{"formula": "gaseous WClBr3⁺", "case": "doublet, cation of: tribromochlorotungsten", "xc": "ωB97X-D3(BJ)", "Hirshfeld charge on the W atom [e]": 0.53, "Hirshfeld charge on the Cl atom [e]": 0.07, "Hirshfeld charge on each Br atom [e]": 0.14, "Hirshfeld spin population on the W atom": 0.72, "Hirshfeld spin population on the Cl atom": 0.06, "Hirshfeld spin population on each Br atom": 0.06}
{"formula": "gaseous WOBr3⁺", "case": "singlet, cation of: tribromooxotungsten", "xc": "ωB97X-D3(BJ)", "Hirshfeld charge on the W atom [e]": 0.70, "Hirshfeld charge on the O atom [e]": -0.17, "Hirshfeld charge on each Br atom [e]": 0.16}
{"formula": "gaseous W(iPr)F5", "case": "name: pentafluoro(isopropyl)tungsten", "xc": "ωB97X-D3(BJ)", "Hirshfeld charge on the W atom [e]": 0.91, "Hirshfeld charge on the isopropyl ligand [e]": 0.02, "least positive Hirshfeld charge on one F atom [e]": -0.19, "most positive Hirshfeld charge on one F atom [e]": -0.18}
{"formula": "gaseous WO(OMe)⁺", "case": "triplet, cation of: methoxooxotungsten", "xc": "ωB97X-D3(BJ)", "remark": "a ground state's spin is unsure", "Hirshfeld charge on the W atom [e]": 1.09, "Hirshfeld charge on the lone O on the central W [e]": -0.20, "Hirshfeld charge on the methoxo ligand [e]": 0.12, "Hirshfeld spin population on the W atom": 1.92, "Hirshfeld spin population on the lone O on the central W": 0.00, "Hirshfeld spin population on the methoxo ligand": 0.08}
{"formula": "gaseous WOCl4(NHMe2)⁻", "case": "doublet, anion of: tetrachloro(dimethylamine)oxotungsten", "xc": "ωB97X-D3(BJ)", "Hirshfeld charge on the W atom [e]": 0.47, "Hirshfeld charge on the O atom [e]": -0.32, "least positive Hirshfeld charge on one Cl atom [e]": -0.30, "most positive Hirshfeld charge on one Cl atom [e]": -0.28, "Hirshfeld charge on the dimethylamine ligand [e]": 0.00, "Hirshfeld spin population on the W atom": 0.82}
{"formula": "gaseous WF5", "case": "name: tungsten pentafluoride", "xc": "ωB97X-D3(BJ)", "Hirshfeld charge on the W atom [e]": 0.94, "least positive Hirshfeld charge on one F atom [e]": -0.24, "most positive Hirshfeld charge on one F atom [e]": -0.14, "Hirshfeld spin population on the W atom": 0.77, "lowest Hirshfeld spin population on one F atom": 0.00, "highest Hirshfeld spin population on one F atom": 0.07}
{"formula": "gaseous WO2(NMe2)2⁺", "case": "doublet, cation of: bis(dimethylamido)dioxotungsten", "xc": "ωB97X-D3(BJ)", "Hirshfeld charge on the W atom [e]": 0.85, "Hirshfeld charge on each O atom [e]": -0.31, "least positive Hirshfeld charge on one dimethylamido ligand [e]": 0.26, "most positive Hirshfeld charge on one dimethylamido ligand [e]": 0.52, "Hirshfeld spin population on the W atom": -0.09, "Hirshfeld spin population on each O atom": 0.01}
{"formula": "gaseous WClBr3⁻", "case": "quartet, anion of: tribromochlorotungsten", "xc": "ωB97X-D3(BJ)", "Hirshfeld charge on the W atom [e]": 0.20, "Hirshfeld charge on the Cl atom [e]": -0.30, "Hirshfeld charge on each Br atom [e]": -0.31, "Hirshfeld spin population on the W atom": 2.44, "Hirshfeld spin population on the Cl atom": 0.14, "Hirshfeld spin population on each Br atom": 0.14}
{"formula": "gaseous WO2Et2", "case": "name: diethyldioxotungsten", "xc": "ωB97X-D3(BJ)", "Hirshfeld charge on the W atom [e]": 0.77, "Hirshfeld charge on each O atom [e]": -0.35, "Hirshfeld charge on each ethyl ligand [e]": -0.04}
{"formula": "gaseous WF2Cl⁺", "case": "triplet, cation of: chlorodifluorotungsten", "xc": "ωB97X-D3(BJ)", "remark": "a ground state's spin is unsure", "Hirshfeld charge on the W atom [e]": 1.06, "Hirshfeld charge on each F atom [e]": -0.07, "Hirshfeld charge on the Cl atom [e]": 0.09, "Hirshfeld spin population on the W atom": 1.80, "Hirshfeld spin population on each F atom": 0.02, "Hirshfeld spin population on the Cl atom": 0.17}
{"formula": "gaseous WH2F", "case": "name: fluorodihydridotungsten", "xc": "ωB97X-D3(BJ)", "Hirshfeld charge on the W atom [e]": 0.46, "Hirshfeld charge on each H atom [e]": -0.12, "Hirshfeld charge on the F atom [e]": -0.23, "Hirshfeld spin population on the W atom": 2.86, "Hirshfeld spin population on each H atom": 0.03, "Hirshfeld spin population on the F atom": 0.08}
{"formula": "gaseous WF3(OH)", "case": "name: trifluoro(hydroxo)tungsten", "xc": "ωB97X-D3(BJ)", "Hirshfeld charge on the W atom [e]": 0.64, "Hirshfeld charge on each F atom [e]": -0.19, "Hirshfeld charge on the hydroxo ligand [e]": -0.05}
{"formula": "gaseous WF5(OtBu)⁺", "case": "doublet, cation of: (tert-butoxo)pentafluorotungsten", "xc": "ωB97X-D3(BJ)", "remark": "the ion is at best metastable", "Hirshfeld charge on the W atom [e]": 1.03, "least positive Hirshfeld charge on one F atom [e]": -0.16, "most positive Hirshfeld charge on one F atom [e]": -0.10, "Hirshfeld charge on the tert-butoxo ligand [e]": 0.62, "Hirshfeld spin population on the W atom": 0.01, "lowest Hirshfeld spin population on one F atom": 0.00}
{"formula": "gaseous WFCl3⁻", "case": "quartet, anion of: trichlorofluorotungsten", "xc": "ωB97X-D3(BJ)", "Hirshfeld charge on the W atom [e]": 0.30, "Hirshfeld charge on the F atom [e]": -0.30, "Hirshfeld charge on each Cl atom [e]": -0.34, "Hirshfeld spin population on the W atom": 2.65, "Hirshfeld spin population on the F atom": 0.08, "Hirshfeld spin population on each Cl atom": 0.10}
{"formula": "gaseous W(C6H6)2⁺", "case": "doublet, cation of: bis(benzene)tungsten", "xc": "ωB97X-D3(BJ)", "Hirshfeld charge on the W atom [e]": 0.27, "Hirshfeld charge on each benzene ligand [e]": 0.37, "Hirshfeld spin population on the W atom": 0.81, "Hirshfeld spin population on each benzene ligand": 0.09}
{"formula": "gaseous WCl5(NHMe)⁺", "case": "doublet, cation of: pentachloro(methylamido)tungsten", "xc": "ωB97X-D3(BJ)", "remark": "the ion is at best metastable", "Hirshfeld charge on the W atom [e]": 0.62, "least positive Hirshfeld charge on one Cl atom [e]": -0.01, "most positive Hirshfeld charge on one Cl atom [e]": 0.07, "Hirshfeld charge on the methylamido ligand [e]": 0.34, "Hirshfeld spin population on the W atom": -0.01, "lowest Hirshfeld spin population on one Cl atom": -0.02}
{"formula": "gaseous WCp2H", "case": "name: bis(cyclopentadienyl)hydridotungsten", "xc": "ωB97X-D3(BJ)", "Hirshfeld charge on the W atom [e]": 0.20, "Hirshfeld charge on each cyclopentadienyl ligand [e]": -0.04, "Hirshfeld charge on the lone H on the central W [e]": -0.11, "Hirshfeld spin population on the W atom": 0.81, "Hirshfeld spin population on each cyclopentadienyl ligand": 0.09, "Hirshfeld spin population on the lone H on the central W": 0.00}
{"formula": "gaseous WCp2H2⁻", "case": "doublet, anion of: bis(cyclopentadienyl)dihydridotungsten", "xc": "ωB97X-D3(BJ)", "remark": "the ion is at best metastable", "Hirshfeld charge on the W atom [e]": 0.15, "least positive Hirshfeld charge on one cyclopentadienyl ligand [e]": -0.51, "most positive Hirshfeld charge on one cyclopentadienyl ligand [e]": -0.34, "Hirshfeld charge on each lone H on the central W [e]": -0.15, "Hirshfeld spin population on the W atom": 0.57, "lowest Hirshfeld spin population on one cyclopentadienyl ligand": 0.09}
{"formula": "gaseous W(OMe)2⁺", "case": "quartet, cation of: dimethoxotungsten", "xc": "ωB97X-D3(BJ)", "Hirshfeld charge on the W atom [e]": 0.86, "Hirshfeld charge on each methoxo ligand [e]": 0.07, "Hirshfeld spin population on the W atom": 3.01, "Hirshfeld spin population on each methoxo ligand": -0.01}
{"formula": "gaseous W(C6H6)2", "case": "name: bis(benzene)tungsten", "xc": "ωB97X-D3(BJ)", "Hirshfeld charge on the W atom [e]": 0.06, "Hirshfeld charge on each benzene ligand [e]": -0.03}
{"formula": "gaseous WO3⁻", "case": "doublet, anion of: tungsten trioxide", "xc": "ωB97X-D3(BJ)", "Hirshfeld charge on the W atom [e]": 0.49, "Hirshfeld charge on each O atom [e]": -0.50, "Hirshfeld spin population on the W atom": 1.00, "Hirshfeld spin population on each O atom": 0.00}
{"formula": "gaseous WOCl4(OMe2)⁻", "case": "doublet, anion of: tetrachloro(dimethyl ether)oxotungsten", "xc": "ωB97X-D3(BJ)", "Hirshfeld charge on the W atom [e]": 0.48, "Hirshfeld charge on the lone O on the central W [e]": -0.31, "Hirshfeld charge on each Cl atom [e]": -0.29, "Hirshfeld charge on the dimethyl ether ligand [e]": 0.00, "Hirshfeld spin population on the W atom": 0.81, "Hirshfeld spin population on the lone O on the central W": -0.04}
{"formula": "gaseous WPhF5", "case": "name: pentafluoro(phenyl)tungsten", "xc": "ωB97X-D3(BJ)", "Hirshfeld charge on the W atom [e]": 0.92, "Hirshfeld charge on the phenyl ligand [e]": -0.03, "least positive Hirshfeld charge on one F atom [e]": -0.20, "most positive Hirshfeld charge on one F atom [e]": -0.17}
{"formula": "gaseous W(vinyl)F5⁻", "case": "doublet, anion of: pentafluoro(vinyl)tungsten", "xc": "ωB97X-D3(BJ)", "Hirshfeld charge on the W atom [e]": 0.67, "Hirshfeld charge on the vinyl ligand [e]": -0.35, "least positive Hirshfeld charge on one F atom [e]": -0.33, "most positive Hirshfeld charge on one F atom [e]": -0.22, "Hirshfeld spin population on the W atom": 0.75, "Hirshfeld spin population on the vinyl ligand": 0.08}